Simulation summary

formula, case, method, remark, E_vac − E_CBM [eV]
CdI2, "2D sheet, +1.5% biaxial strain in its plane", WC, -, 3.8
GaSe, "2D sheet, +0.5% uniaxial strain along a shortest lattice vector", PW91, -, 4.1
BO2N, "sheet, -0.5% uniaxial strain in its plane, at right angles to a shortest lattice vector", LDA, doubtful, 7.5
S4Se2W3, "2D sheet, +1.2% biaxial strain in its plane", HSE06@PBE, doubtful, 3.4
Bi2GeTe4, "2D sheet, +2% uniaxial strain along a shortest lattice vector", r²SCAN, doubtful, 4.3
ordered W0.5Mo0.5O3, "2D sheet, +0.5% uniaxial strain along a shortest lattice vector", HSE, doubtful, 6.8
BiSbTe3, 2D sheet, LDA, -, 4.5
ordered W0.5Mo0.5Te2, 2D sheet, r²SCAN, -, 3.8
Sb2Ge2S5, sheet, r²SCAN, -, 4.8
Pt3CdSe4, sheet, GGA-PBE, doubtful, 5.2
Hf2TeSeS2, "sheet, +0.5% biaxial strain in its plane", LDA, doubtful, 5.2
MoSeTe, "2D sheet, +1.5% uniaxial strain in its plane, at right angles to a shortest lattice vector", rSCAN, doubtful, 4.5
ordered GeSe0.5Te0.5, 2D sheet, r²SCAN+rVV10, -, 3.6
GeSSe, "sheet, on the lattice of SnSSe", r²SCAN, doubtful, 6.3
S2Sn, 2D sheet, GGA-PBEsol, -, 5.2
GeP, "sheet, +2.4% biaxial strain in its plane", HSE06@PBE, -, 3.8
ordered Cd0.5Zn0.5Cl2, "2D sheet, on the lattice of MgZnCl4", r²SCAN+D3(BJ), -, 2.9
Sc2Se2Te, 2D sheet, GGA-PBE, doubtful, 4.8
Br3Ti, "2D sheet, on the lattice of TiCl3", HSE, doubtful: this k-mesh is coarse for a metal, 4.4
ordered WS0.5Se1.5, 2D sheet, HSE06@PBE, doubtful, 3.2
S2Se2TiZr, "2D sheet, +2% uniaxial strain in its plane, at right angles to a shortest lattice vector", GGA-PBE, -, 5.5
Bi2Se2Te, "2D sheet, +2% biaxial strain in its plane", r²SCAN, -, 5.0
CdO, "2D sheet, on the lattice of SnO", GGA-PBEsol, -, 5.3
SnSb2Te4, "sheet, +0.8% biaxial strain in its plane", HSE, -, 4.4
Bi2SeTe2, "sheet, +1% uniaxial strain in its plane, at right angles to a shortest lattice vector", r²SCAN, doubtful, 4.9
HfO2, 2D sheet, revPBE, -, 3.0
Mg2OSe6Sn, 2D sheet, PBE+D3, doubtful, 4.5
ordered AlSe0.5S0.5, 2D sheet, r²SCAN+D3(BJ), -, 3.9
ZrS2, sheet, GGA-PBE, -, 5.3
Ga2TeSe, sheet, HSE, doubtful, 3.8
WSeTe, sheet, r²SCAN, doubtful, 4.1
In2S3, "2D sheet, on the lattice of Sb2S3", LDA, -, 4.6